compound, symmetry, theory, result
MnNi2P, Fm-3m, DFT (PBE), formation enthalpy -0.2 eV/atom
Ga3AlAs4, P3m1, DFT (PBEsol), average volume per atom 23 A^3/atom
InBN2, P-6m2, SCAN, average DOS within approximately ±0.2 eV of the Fermi level 0.100 states/eV per atom
Cu2ZnSnSe4, Amm2, r2SCAN meta-GGA, average DOS within approximately ±0.4 eV of the Fermi level 0.188 states/eV per atom; total energy with respect to the I-42m-ordered phase 33.91 meV/atom